Computed values

Cs2SrSnGeSe4 in Cm; PBEsol+D3(BJ) (remark: doubtful: it includes the strain energy of another functional's geometry); ΔE_mix vs. C2/m Cs2SrSn2Se4 and C2/m Cs2SrGe2Se4: -4.788 meV atom⁻¹